DFT results

r²SCAN+rVV10 gives MgCd5Cl12 (C2/m) an average Bader charge of Mg of 1.74 e, an average Bader charge of Cd of 1.21 e and an average Bader charge of Cl of -0.65 e.

r²SCAN+rVV10 predicts that CH3ClN4O4 (P21/c) has an average Bader charge of C of 1.20 e, an average Bader charge of H of 0.47 e, an average Bader charge of N of -0.43 e, an average Bader charge of Cl of 3.32 e and an average Bader charge of O of -1.05 e.

r2SCAN predicts that Au5Al3 (Cm) has an average Bader charge of Au of -1.16 e and an average Bader charge of Al of 1.94 e.

r2SCAN predicts that Dy3InN (Pm-3m) has an average Bader charge of Dy of 1.38 e, an average Bader charge of In of -2.15 e and an average Bader charge of N of -1.99 e.